## orthorhombic NbVO₅ in Pnma
r2SCAN+rVV10 results
V/N: 16.4 Å^3/atom